SiGe (F-43m) with P on 6.25% of the Si sites (1.5×10²¹ cm⁻³), ordered alloy, periodic array of neutral dopants, at the undoped r2SCAN lattice, no spin-orbit coupling by LAK on r²SCAN geometries (remark: not checked against measurements) -> EV(doped) − EV(undoped) with the host cores aligned -0.110 eV, Bloch character retained by the valence band edge 97 %, proportion of the VBM wavefunction residing on P 2.7 %, shift of the conduction band minimum on doping, referenced to the host atomic cores -0.102 eV, spectral weight PKm(k) of the conduction band edge state 95 %, P share of the CB edge 7.4 %
3C-SiC:B (F-43m, 0.926% of Si sites, [B] = 4.5×10²⁰ cm⁻³), neutral dopants in a periodic supercell, undoped r2SCAN lattice parameters, without SOC by r2SCAN meta-GGA (remark: not checked against measurements) -> EV(doped) − EV(undoped) with the host cores aligned 0.069 eV, Bloch character retained by the valence band edge 94 %, proportion of the VBM wavefunction residing on B 1.0 %, shift of the conduction band minimum on doping, referenced to the host atomic cores 0.038 eV, spectral weight PKm(k) of the conduction band edge state 100 %, B share of the CB edge 0.1 %
In2O3 (cubic, Ia-3) with a substitutional Si content of 9.5×10²⁰/cm³ (3.12% of In lattice sites), charge-neutral periodic doping, site bonded to 6 oxygen atoms, cell fixed to the undoped r2SCAN lattice, dopant site symmetry -3, no spin-orbit interaction by TASK on r²SCAN geometries (remark: not checked against measurements; another form is close in energy, and other methods may prefer it) -> EV(doped) − EV(undoped) with the host cores aligned 0.013 eV, Bloch character retained by the valence band edge 88 %, proportion of the VBM wavefunction residing on Si 0.0 %, shift of the conduction band minimum on doping, referenced to the host atomic cores -0.114 eV, spectral weight PKm(k) of the conduction band edge state 98 %, Si share of the CB edge 1.0 %
heavily silicon-doped InAs (F-43m, 1.1×10²¹ dopant atoms/cm³ on 6.25% of the arsenic sites), without spin-orbit coupling, r2SCAN+rVV10 cell size and shape kept as before doping, periodically spaced neutral dopants by r2SCAN meta-GGA (remark: not checked against measurements) -> EV(doped) − EV(undoped) with the host cores aligned 0.157 eV, Bloch character retained by the valence band edge 95 %, proportion of the VBM wavefunction residing on Si 6.4 %, shift of the conduction band minimum on doping, referenced to the host atomic cores 0.192 eV, spectral weight PKm(k) of the conduction band edge state 98 %, Si share of the CB edge 2.5 %
Be-substituted InP (F-43m, 3.12% Be occupancy on the In site, 6.1×10²⁰ cm⁻³), without spin-orbit coupling, r2SCAN+rVV10 cell size and shape kept as before doping, periodically spaced neutral dopants by LAK on r²SCAN geometries (remark: not checked against measurements) -> EV(doped) − EV(undoped) with the host cores aligned 0.044 eV, Bloch character retained by the valence band edge 98 %, proportion of the VBM wavefunction residing on Be 0.4 %, shift of the conduction band minimum on doping, referenced to the host atomic cores 0.038 eV, spectral weight PKm(k) of the conduction band edge state 99 %, Be share of the CB edge 0.7 %
GaN:O (P63mc, [O] = 1.2×10²¹ cm⁻³, 2.78% of N sites), neutral dopants in a periodic supercell, undoped r2SCAN lattice parameters, without SOC by HSE06 on r²SCAN geometries (remark: not checked against measurements) -> EV(doped) − EV(undoped) with the host cores aligned -0.056 eV, Bloch character retained by the valence band edge 96 %, proportion of the VBM wavefunction residing on O 0.5 %, shift of the conduction band minimum on doping, referenced to the host atomic cores -0.295 eV, spectral weight PKm(k) of the conduction band edge state 96 %, O share of the CB edge 2.6 %
ZnO:In (P63mc, [In] = 1.2×10²¹ cm⁻³, 2.78% of Zn sites), neutral dopants in a periodic supercell, undoped r2SCAN lattice parameters, without SOC by r2SCAN meta-GGA (remark: not checked against measurements) -> EV(doped) − EV(undoped) with the host cores aligned -0.017 eV, Bloch character retained by the valence band edge 94 %, proportion of the VBM wavefunction residing on In 0.1 %, shift of the conduction band minimum on doping, referenced to the host atomic cores -0.148 eV, spectral weight PKm(k) of the conduction band edge state 98 %, In share of the CB edge 6.3 %
GaAs (F-43m) with C on 3.12% of the As sites (6.9×10²⁰ cm⁻³), periodic array of neutral dopants, at the undoped r2SCAN lattice, no spin-orbit coupling by TASK on r²SCAN geometries (remark: not checked against measurements) -> EV(doped) − EV(undoped) with the host cores aligned 0.035 eV, Bloch character retained by the valence band edge 98 %, proportion of the VBM wavefunction residing on C 1.7 %, shift of the conduction band minimum on doping, referenced to the host atomic cores -0.178 eV, spectral weight PKm(k) of the conduction band edge state 80 %, C share of the CB edge 3.9 %
SiGe (F-43m) with P on 1.56% of the Si sites (3.7×10²⁰ cm⁻³), ordered alloy, periodic array of neutral dopants, at the undoped r2SCAN lattice, no spin-orbit coupling by HSE06 on r²SCAN geometries (remark: not checked against measurements) -> EV(doped) − EV(undoped) with the host cores aligned -0.026 eV, Bloch character retained by the valence band edge 99 %, proportion of the VBM wavefunction residing on P 0.6 %, shift of the conduction band minimum on doping, referenced to the host atomic cores -0.045 eV, spectral weight PKm(k) of the conduction band edge state 97 %, P share of the CB edge 3.1 %
Si-substituted InAs (F-43m, 1.56% Si occupancy on the In site, 2.8×10²⁰ cm⁻³), without spin-orbit coupling, r2SCAN+rVV10 cell size and shape kept as before doping, periodically spaced neutral dopants by LAK on r²SCAN geometries (remark: not checked against measurements) -> EV(doped) − EV(undoped) with the host cores aligned -0.023 eV, Bloch character retained by the valence band edge 98 %, proportion of the VBM wavefunction residing on Si 0.1 %, shift of the conduction band minimum on doping, referenced to the host atomic cores -0.077 eV, spectral weight PKm(k) of the conduction band edge state 96 %, Si share of the CB edge 1.6 %
ZnO:Lu (P63mc, [Lu] = 2.6×10²¹ cm⁻³, 6.25% of Zn sites), neutral dopants in a periodic supercell, undoped r2SCAN lattice parameters, without SOC by HSE06 on r²SCAN geometries (remark: not checked against measurements) -> EV(doped) − EV(undoped) with the host cores aligned -0.029 eV, Bloch character retained by the valence band edge 78 %, proportion of the VBM wavefunction residing on Lu 0.2 %, shift of the conduction band minimum on doping, referenced to the host atomic cores -0.265 eV, spectral weight PKm(k) of the conduction band edge state 98 %, Lu share of the CB edge 4.2 %
MoSe2 (2H polytype, P63/mmc) containing 5.0×10²⁰ P atoms per cm³ on 1.56% of its Se lattice sites, periodically doped bulk layered solid, neutral dopants, cell held at the pristine r2SCAN+rVV10 size and shape, no spin-orbit interaction by TASK on r²SCAN+rVV10 geometries (remark: not checked against measurements) -> EV(doped) − EV(undoped) with the host cores aligned 0.093 eV, Bloch character retained by the valence band edge 90 %, proportion of the VBM wavefunction residing on P 4.0 %, shift of the conduction band minimum on doping, referenced to the host atomic cores 0.022 eV, spectral weight PKm(k) of the conduction band edge state 98 %, P share of the CB edge 0.2 %